First-principles data

AsTeSe$_{2}$ in #1 by HSE06 with spin-orbit coupling where it matters, averaged at 300 K, over all directions -> mean hole mass in HSE06 0.63 mₑ
Ba$_{4}$In$_{8}$AsP$_{7}$ in #156, carriers: holes by HSE06 with spin-orbit coupling where it matters, averaged at 300 K, over all directions -> mean hole mass in HSE06 0.17 mₑ
PbIn$_{2}$O$_{4}$ in #62, carriers: holes by HSE06 with spin-orbit coupling where it matters, averaged at 300 K, over all directions -> mean hole mass in HSE06 1.32 mₑ
Tl$_{4}$CaO$_{3}$ in #166, carriers: both by HSE06 with spin-orbit coupling where it matters, averaged at 300 K -> mean hole mass in HSE06 0.62 mₑ
Cd$_{3}$Te$_{2}$S in #9 by HSE06 with spin-orbit coupling where it matters, averaged at 300 K, over all directions -> mean hole mass in HSE06 0.55 mₑ
Hg$_{2}$VO$_{3}$ in #2, carriers: holes by HSE06 with spin-orbit coupling where it matters, averaged at 300 K, over all directions -> mean hole mass in HSE06 0.60 mₑ
silicon monotelluride (SiTe) in #36 by HSE06 with spin-orbit coupling where it matters, averaged at 300 K, over all directions -> mean hole mass in HSE06 0.61 mₑ
TiSnO3 in I4/m by HSE06 with spin-orbit coupling where it matters, averaged at 300 K, over all directions -> mean hole mass in HSE06 0.85 mₑ